Simulation summary

compound; symmetry; theory; DOS within ~0.4 eV of EF [states/eV per atom]
NiCoRu6Si4; Pm, no. 6; DFT-r2SCAN; 0.828